DFT results

Calculations on the formation of one Al adatom and one surface-bound acac ligand from Al(acac) adsorbed on Ru(10$\bar{1}$1) (acac: acetylacetonate) with harmonic transition-state theory on RPBE//rev-vdW-DF2 (remark: the barrier may be too low, as DFT didn't follow the whole path) yield a log10 k$_{fwd}$ (s⁻¹) at 200 °C of -2.2, a log10 k$_{fwd}$ (s⁻¹) at 300 °C of 0.5, a log10 k$_{fwd}$ (s⁻¹) at 400 °C of 2.4 and a log10 of the site-normalized backward rate constant in s⁻¹ at unit coverages, 300 °C of 3.1.
With harmonic transition-state theory on optB88-vdW//rev-vdW-DF2, we obtain for the formation of cyclo[CCHCHCHCHCH]* and OH* from C$_{6}$H$_{6}$* and O* on the (211) surface of iridium (remark: the same calculation in rev-vdW-DF2 missed its lab check on barriers) a lg(k$_{f}$/s⁻¹) at 200 °C, site-normalised, unit coverages of -4.7, a lg(k$_{f}$/s⁻¹) at 300 °C, site-normalised, unit coverages of -1.6, a lg(k$_{f}$/s⁻¹) at 400 °C, site-normalised, unit coverages of 0.7 and a log10 of the site-normalized backward rate constant in s⁻¹ at unit coverages, 300 °C of 2.6.
Calculations on the reaction SiN(C(CH3)(NCH3))(CH3)* → Me-amd* + Si* on Rh(111) (Me-amd: N,N'-dimethylacetamidinate) with harmonic transition-state theory on rev-vdW-DF2 (remark: this method missed its lab check on barriers) yield a log10 k$_{fwd}$ (s⁻¹) at 200 °C of 9.7, a log10 k$_{fwd}$ (s⁻¹) at 300 °C of 10.2, a log10 k$_{fwd}$ (s⁻¹) at 400 °C of 10.6 and a log10 of the site-normalized backward rate constant in s⁻¹ at unit coverages, 300 °C of 9.0.
Calculations on the reaction SiI3CH3* → SiI2CH3* + I* on Si-terminated hexagonal MoSi2(10-11) with harmonic transition-state theory on RPBE//rev-vdW-DF2 (remark: the surface itself rearranges; the reactant is unbound in this method, so this means little) yield a log10 k$_{fwd}$ (s⁻¹) at 200 °C of 5.9, a log10 k$_{fwd}$ (s⁻¹) at 300 °C of 7.1 and a log10 k$_{fwd}$ (s⁻¹) at 400 °C of 7.9.